DFT results

Crystal; Symmetry; Theory; Remark; Result
cubic ZrPtPdMg; F-43m; DFT-HSE06; -; formation enthalpy -1.0 eV/atom
TaNbO2Br4I2; Cm; rVV10; doubtful; effective mass of electrons 3.72 m0
monoclinic MgThBr6; C2/m; rVV10; -; lowest optical phonon frequency at Γ (imaginary shown as negative) 37.49 cm-1
tetragonal RuIr; P4/nmm; revTPSS; -; cell volume per atom 14 Å³ per atom